At the HSE06 level, a (110)-oriented monoclinic Mn₃Cd₂O₈ surface in C2/m (5.0 Å film) (remark: not the ground state) shows a CBM depth below vacuum of 4.24 eV.
According to r2SCAN+SOC, Pb_Al in tetragonal AlPt₂CaGe in P4/nmm (25% Pb) has a density of states within about 0.4 eV of the Fermi energy of 0.497 states/eV per atom.
According to HSE06, C_N (site 2 of 8) in monoclinic ordered In₀.₁₂₅Al₀.₈₇₅N in Pm (1 in 16) (remark: doubtful: the k-mesh, or the interpolation on it, may be too coarse) has a calculated width of the largest electronic gap close to E_F of 2.619 eV and a calculated HOMO-LUMO gap of 0.000 eV.
At the HSE06+D3(BJ) level, a sheet of monoclinic Mo₂W₃S₅Se₅ in Cm (1 layer) (remark: doubtful) shows a VBM depth below vacuum of 5.78 eV.
According to r2SCAN, the (100) surface of Rh2ZnIn2 in P4/mbm (9.8 Å film) has an average nearest-neighbor distance of 2.569 Å, a vertical distance between the film's topmost and bottommost nuclei of 8.645 Å and a minimum nearest-neighbour distance of 2.457 Å.
At the r2SCAN+rVV10 level, neutral Seᵢ in monoclinic Pt₂Se₃ in C2/m (30-atom cell, Se-rich) (remark: doubtful: it includes the strain energy of another functional's geometry) shows a defect formation energy of 2.35 eV.
At the HSE06 level, the (010) surface of In5PAsSb3 in Imm2 (6.7 Å film) shows a calculated E_g of 0.62 eV.
According to HISS, the (001) surface of CoNi2 in Immm (3.7 Å film) has a calculated E_g of 0.00 eV.
At the HSE06 level, hexagonal Ga₃CoTi₂ in P6₃/mmc shows a magnetization M of 0.56 μB per atom.
At the MS-PBEl level, Sn_Ga in tetragonal GaCoRhNb in I-4m2 (12.5% Sn) shows a density of states within about 0.4 eV of the Fermi energy of 0.579 states/eV per atom.
According to PBEsol, neutral V_Al (site 1 of 6) in monoclinic Al₆GaScN₈ in Pm (32-atom cell, from the pure elements) (remark: doubtful: the cell, or its vacuum, may be too small for this result) has a defect formation energy of 8.26 eV.
According to PBEsol, a (100)-oriented orthorhombic Pd₂CaSb surface in Pnma (11.3 Å film) has a surface energy of 1.20 J/m².
At the PET-MAD-S 1.6 (machine-learned potential) level, a (110)-oriented orthorhombic NiVGe surface in Pnma (7.7 Å film) shows a surface energy of 2.24 J/m².
According to r2SCAN, the (110) surface of Ba2LaRhO6 in Fm-3m (9.0 Å film) has a calculated E_g of 0.00 eV.
At the HSE06 level, tetragonal ordered Zr₀.₅Ti₁.₅Mn in P4/mmm shows a mean atomic volume of 15.5 Å^3/atom.
According to r2SCAN, a sheet of trigonal NiMn₂O₈ in P-3 (2 layers) has a VBM depth below vacuum of 8.14 eV.
At the AM05 level, the (110) surface of HfNi2Ga in Fm-3m (8.5 Å film) shows a WF of 3.71 eV.
According to HSE06, UBi2O6 in P-3m1 has a unit-cell edge length a of 3.866 Å, a cell parameter along the c axis of 9.543 Å, a mass per unit volume of 10.11 g cm⁻³, an average nearest-neighbor distance of 2.176 Å and a minimum nearest-neighbour distance of 1.994 Å.
According to r2SCAN, monoclinic NiPt₂Fe in C2/m has a calculated E_g of 0.00 eV.
At the HSE12 level, a (010) film of Al₂GaNiPd₂Hf₃ (about 12 Å thick ({10-10} on the underlying hexagonal axes), with Au for the outermost Pd) shows a density of states within about 0.2 eV of the Fermi energy of 0.354 states/eV per atom.
At the HSE06 level, tetragonal Al₂Au₂Sr in P4/nmm shows a calculated E_g of 0.00 eV.
At the r2SCAN level, a (010)-oriented orthorhombic iron pernitride surface in Pnnm (4.6 Å film) shows a surface energy of 0.70 J/m².
At the HSE06 level, trigonal ReLi₂Br₆ in P-31m (remark: not the ground state) shows a magnetization M of 0.33 μB per atom.
At the PET-OMat-S (machine-learned potential) level, monoclinic Ba₂Mg₄SbAsBi₂ in Cm shows a mean atomic volume of 32.7 Å^3/atom.
At the PBEsol level, Ni_V in tetragonal spinel V₂ZnO₄ (1 in 8) (remark: not the ground state) shows a density of states within about 0.4 eV of the Fermi energy of 0.629 states/eV per atom, an electron spin polarization in an energy window around E_F of 70.11 %, a M_tot per cell of 14.81 μB and a maximum local spin moment of 1.548 μB.
At the HSE06 level, the (110) surface of CaSc4Pd5 in P4/mmm (9.4 Å film) shows a density of states within about 0.2 eV of the Fermi energy of 0.493 states/eV per atom.
At the r2SCAN+SOC level, the (001) surface of Y4CTe2 in C2/m (21.8 Å film) (remark: doubtful: it includes the strain energy of another functional's geometry) shows a surface energy of 0.53 J/m².
At the WC level, Au in Fm-3m shows a density of states within about 0.4 eV of the Fermi energy of 0.290 states/eV per atom.
According to r2SCAN, rhombohedral ordered Mg₀.₂₅Zn₀.₇₅Rh in R-3m has a mean atomic volume of 13.6 Å^3/atom.
According to r2SCAN, cubic SnCoRuMn in F-43m (remark: without LO-TO splitting) has a top zone-centre optical mode of 223 cm-1.
According to HSE06, a (11-20)-oriented rhombohedral AlGaSe₃ surface in R3c (12.9 Å film) (remark: doubtful: the cells may differ in a second way, such as a distortion that only some of them made, so their differences needn't come from the stated change) has a calculated direct band gap of 1.867 eV.
Experimentally, undoped BP (F-43m) has a band gap of 2.0 eV (298 K). According to HSE06, Cr substituting for B in zinc-blende BP in F-43m (1 in 27) has a calculated width of the largest electronic gap close to E_F of 0.794 eV, a calculated HOMO-LUMO gap of 0.000 eV, a M_tot per cell of 3 μB and a maximum local spin moment of 2.971 μB.